Computed values

## electron-impact cracking of HfCl(OH) gas to Hf(OH)⁺ + Cl + 2e⁻
PBE0-D3(BJ)//ωB97X-D3(BJ) results
remark: not checked against measurements; the spin-orbit correction may lower a closed shell slightly too much
thermochemical threshold at 0 K: 11.51 eV

## the gas-phase dissociative ionization e⁻ + GeH3F → GeH2F⁺ + H + 2 e⁻
PBE0-D3(BJ)//ωB97X-D3(BJ) results
remark: not checked against measurements
thermochemical threshold at 0 K: 11.73 eV

## the gas-phase ion-pair formation e⁻ + HfEt(NMe2)2 → HfEt(NMe2)⁺ (rearranged) + NMe2⁻ + e⁻
B2GP-PLYP-D3(BJ)//ωB97X-D3(BJ) results
remark: not checked against measurements
thermochemical threshold at 0 K: 9.26 eV

## dissociative electron ionisation of an isolated AsO2F molecule giving neutral AsOF, O⁺ and 2 outgoing electrons
ωB97M-V//ωB97X-D3(BJ) results
remark: not checked against measurements
thermochemical threshold at 0 K: 16.27 eV

## dipolar dissociation (DD) channel e⁻ + CHClI → Cl⁻ + [CHI]⁺ + e⁻ (gas phase)
ωB97M-V//ωB97X-D3(BJ) results
remark: not checked against measurements
thermochemical threshold at 0 K: 8.78 eV

## dissociative electron ionisation of an isolated CH3CHF molecule giving neutral CH3CH, F⁺ and 2 outgoing electrons, parent molecule: 1-fluoroethyl radical
ωB97M-V//ωB97X-D3(BJ) results
remark: not checked against measurements; a ground state's spin is unsure
thermochemical threshold at 0 K: 22.67 eV

## gas-phase dissociative ionization e⁻ + Sc(vinyl)Cl2 → ScCl2⁺ + C2H3 + 2 e⁻
r²SCAN-D4//ωB97X-D3(BJ) results
remark: not checked against measurements
thermochemical threshold at 0 K: 10.39 eV

## gas-phase dissociative ionization e⁻ + AlH(OiPr) → Al(OiPr)⁺ + H + 2 e⁻
r²SCAN-D4//ωB97X-D3(BJ) results
remark: not checked against measurements
thermochemical threshold at 0 K: 9.97 eV

## the gas-phase dissociative electron attachment e⁻ + TaF(OH) → Ta(OH)⁻ + F
ωB97M-V//ωB97X-D3(BJ) results
remark: not checked against measurements; a ground state's spin is unsure
thermochemical threshold at 0 K: 6.10 eV

## gas-phase dissociative electron attachment e⁻ + SiF4(NMe3) → SiF3(NMe3) + F⁻
PBE0-D3(BJ)//ωB97X-D3(BJ) results
remark: not checked against measurements
thermochemical threshold at 0 K: 3.26 eV

## the gas-phase dissociative ionization e⁻ + InH(OH)2 → In(OH)2⁺ + H + 2 e⁻
r²SCAN-D4//ωB97X-D3(BJ) results
remark: not checked against measurements
thermochemical threshold at 0 K: 10.55 eV

## gas-phase DEA reaction W(CF3)Cl5 + e⁻ → W(CF3)Cl4 + Cl⁻
r²SCAN-D4//ωB97X-D3(BJ) results
remark: not checked against measurements
thermochemical threshold at 0 K: -1.09 eV

## the gas-phase dissociative ionization e⁻ + CoH(chd) → Co(chd)⁺ + H + 2 e⁻, chd: 1,3-cyclohexadiene
r²SCAN-D4//ωB97X-D3(BJ) results
remark: not checked against measurements
thermochemical threshold at 0 K: 9.15 eV

## gas-phase ion-pair formation e⁻ + SnMe3(OiPr) → SnMe2(OiPr)⁺ + CH3⁻ + e⁻
B2GP-PLYP-D3(BJ)//ωB97X-D3(BJ) results
remark: not checked against measurements
thermochemical threshold at 0 K: 9.27 eV

## the gas-phase ion-pair formation e⁻ + N2O → N2⁺ + O⁻ + e⁻, parent molecule: nitrous oxide
CCSD(T)//ωB97X-D3(BJ) results
remark: not checked against measurements
thermochemical threshold at 0 K: 15.73 eV

## gas-phase dissociative ionization e⁻ + Ti(vinyl)(OMe)3 → Ti(OMe)3⁺ + C2H3 + 2 e⁻
B2GP-PLYP-D3(BJ)//ωB97X-D3(BJ) results
remark: not checked against measurements
thermochemical threshold at 0 K: 9.31 eV

## gas-phase dissociative ionization e⁻ + SiCl(NMe2)3 → SiCl(NMe2)2⁺ + NMe2 + 2 e⁻
ωB97M-V//ωB97X-D3(BJ) results
remark: not checked against measurements
thermochemical threshold at 0 K: 9.96 eV

## dipolar dissociation (DD) channel e⁻ + SO(OH)2 → O⁻ + [S(OH)2]⁺ + e⁻ (gas phase), parent molecule: sulfurous acid
B2GP-PLYP-D3(BJ)//ωB97X-D3(BJ) results
remark: not checked against measurements
thermochemical threshold at 0 K: 12.24 eV

## the gas-phase dissociative electron attachment e⁻ + SnBrI3 → SnBrI2 + I⁻
r²SCAN-D4//ωB97X-D3(BJ) results
remark: not checked against measurements
thermochemical threshold at 0 K: -0.82 eV

## gas-phase dissociative electron attachment e⁻ + Mo(tBu)F5 → MoF5⁻ + tBu
B2GP-PLYP-D3(BJ)//ωB97X-D3(BJ) results
remark: not checked against measurements
thermochemical threshold at 0 K: -2.17 eV

## gas-phase DEA channel HfH3(SH) + e⁻ → HfH2(SH)⁻ (rearranged) + H
CCSD(T)//ωB97X-D3(BJ) results
remark: not checked against measurements
thermochemical threshold at 0 K: -0.13 eV

## gas-phase ion-pair formation e⁻ + SnH2(vinyl) → SnH2⁺ (as loosely held pieces) + C2H3⁻ + e⁻
ωB97M-V//ωB97X-D3(BJ) results
remark: not checked against measurements
thermochemical threshold at 0 K: 9.08 eV

## fragmentation of a free PBr molecule into the P⁻ anion and atomic bromine upon electron capture
B2GP-PLYP-D3(BJ)//ωB97X-D3(BJ) results
remark: not checked against measurements
thermochemical threshold at 0 K: 2.04 eV

## the gas-phase dissociative electron attachment e⁻ + RuO3F2 → RuO3F + F⁻
B2GP-PLYP-D3(BJ)//ωB97X-D3(BJ) results
remark: not checked against measurements; the double hybrid and the other functionals disagree
thermochemical threshold at 0 K: -2.30 eV